Calculated properties

Q: What does r²SCAN+rVV10 give for NbMnSe₄ in P2/m, No. 10?
A: The ρ × λ (worst axis) is 124 ×10⁻¹⁶ Ω m² and the transport spin polarisation is 72 %.

Q: What does r²SCAN give for CuRh₅Ti₆ in Immm, No. 71?
A: The ρ × λ (worst axis) is 19.3 ×10⁻¹⁶ Ω m².

Task: estimate the r²SCAN result for Al₂ZnAg₃ in Pmmn, No. 59.
Answer: ρ × λ (worst axis) 13.5 ×10⁻¹⁶ Ω m²

Task: estimate the r²SCAN shifted to the HSE06 gap result for CuLi₂F₄ in P4₁22, No. 91.
Answer: index of refraction at 589 nm for light polarized perpendicular to the c-axis 1.45 and real part of the refractive index for E ∥ c at 589 nm 1.40

Q: What does r²SCAN give for RbTh₂P₃O₁₂ in C2/c, No. 15?
A: The elastic constant C11 is 173 GPa, the elastic constant C12 is 55.3 GPa, the elastic constant C13 is 51.4 GPa, the elastic constant C22 is 217 GPa, the elastic constant C23 is 66.0 GPa and the elastic constant C33 is 143 GPa.

Q: What does r²SCAN+rVV10 give for CsNaTlAs in Imm2?
A: The effective mass of holes in the c direction is 0.21 m_0, the hole effective mass along the a axis is 1.3 m_0 and the hole effective mass along the b axis is 1.9 m_0.

Q: What does r²SCAN give for AuYS₂ in Pnma, No. 62?
A: The K/G is 3.49, the longitudinal sound velocity vL is 3.51 km/s, the shear sound velocity is 1.60 km/s, the average elastic wave velocity vm is 1.80 km/s, the Debye temperature is 186 K and the minimum lattice contribution to the thermal conductivity is 0.45 W/mK.

Q: What does HSE06 give for Na2Li2MnO4 in C2/m?
A: The calculated minimum direct energy gap is 3.18 eV.

Q: What does r²SCAN give for SnNb₂Ta in Ama2, No. 40?
A: The DOS at EF with SOC is 1.20 per eV per atom.

Q: What does r²SCAN+U give for Tl3VF6 in R-3m?
A: The asymptotic Curie temperature is -0.69 K.

Q: What does r²SCAN+rVV10 give for RbAgPuSe3 in Cmcm?
A: The electron effective mass along the a axis is 3.8 m_0 and the effective mass of electrons along the crystallographic c axis is 12 m_0.

Task: estimate the r²SCAN result for ScCoNiAl in F-43m.
Answer: maximum integrated spin magnetization within an atomic sphere 1.34 Bohr magnetons

Task: estimate the r²SCAN+rVV10 result for C12H17N3O7 in P-1.
Answer: average Bader charge of C 0.52 e, average Bader charge of H 0.32 e, average Bader charge of O -1.25 e and average Bader charge of N -0.98 e

Q: What does r²SCAN+rVV10 give for Cs5S2F in C2/c?
A: The electron DOS effective mass is 0.37 m_0, the effective density of states in the conduction band at 300 K is 5.6e+18 cm^-3, the energy separation to the next conduction band is 0.50 eV, the effective hole mass is 6.9 m_0, the density of states effective mass of holes is 6.8 m_0 and the effective density of states in the valence band at 300 K is 4.5e+20 cm^-3.

Q: What does r²SCAN give for Ga₃Ti₅S in P6₃/mcm, No. 193?
A: The shortest Ti–S distance is 2.39 Å and the shortest Ti–Ga distance is 2.66 Å.

Q: What does r²SCAN give for Zn₃BaF₉ in P6/mmm, No. 191?
A: The ε2^inter(0.5 eV) is 4.4, the ε2^inter(0.75 eV) is 1.5, the ε2^inter(1 eV) is 0.37, the ε2^inter(1.25 eV) is 0.42, the ε2^inter(1.5 eV) is 0.42 and the ε2^inter(2 eV) is 0.05.

Q: What does r²SCAN+rVV10 give for C4H4Mo2N2O6 in Pbca?
A: The density is 3.11 g/cc.

Task: estimate the r²SCAN result for VCr3Mn4 in Pmmm.
Answer: EFG Vzz (V) -1.79 ×10²¹ V/m², asymmetry parameter of the electric field gradient at V 0.00, magnitude of the V quadrupole coupling constant 2.25 MHz and highest pure quadrupole resonance frequency of vanadium 0.482 MHz

Q: What does HSE06 give for Cr₂CoGeO₆ in R3, No. 146?
A: The calculated VBM–CBM gap is 4.0 eV.

Task: estimate the r²SCAN+rVV10 result for BaN in Cmmm, No. 65.
Answer: EFG Vzz (N) 3.43 ×10²¹ V/m², asymmetry parameter of the electric field gradient at N 0.59, magnitude of the N quadrupole coupling constant 1.70 MHz and highest pure quadrupole resonance frequency of nitrogen 1.52 MHz

Task: estimate the r²SCAN+rVV10 result for C₁₆H₉BCl₄F₂N₂O in P-1, No. 2.
Answer: magnitude of the O quadrupole coupling constant 10.4 MHz and highest pure quadrupole resonance frequency of oxygen 2.94 MHz

Task: estimate the r²SCAN result for SnPt₂BaAs in P2₁/m, No. 11.
Answer: ε2^inter(3 eV) 7.6 and ε2^inter(5 eV) 8.0

Q: What does r²SCAN give for ZnPtSr₂ in Amm2, No. 38?
A: The average Bader charge of Sr is 1.28 e, the average Bader charge of Pt is -1.85 e and the average Bader charge of Zn is -0.72 e.

Q: What does r²SCAN give for Zr₃Sc₅ in Pmm2, No. 25?
A: The density of states at the Fermi level is 0.94 per eV per atom.